First-principles data

| Compound | Case | Theory | Remark | Result |
|---|---|---|---|---|
| the reaction Ti(N(CH3)2)2Cl2(g) + 2 SiH3N(CH3)2(g) → TiSi2(s) + 4 CH3NCH2(g) + 4 H2(g) + 2 HCl(g) | - | ωB97M(2) with measured sublimation enthalpies and rev-vdW-DF2's formation energy of the solid | the same calculation in ωB97M-V missed its lab check | heat of reaction at 298 K (ΔH) 6.26 eV |
| Y atom inserted into amorphous Ir<sub>45</sub>Ta<sub>55</sub> | atom relaxed after insertion at the largest voids, unweighted mean over sites | RPBE on r2SCAN geometries | not checked against measurements; a learned potential made the glass | heat of solution relative to bulk Y 1.02 eV; E<sub>sol</sub>(TS) of the lowest-barrier hop, ref. bulk Y 3.94 eV |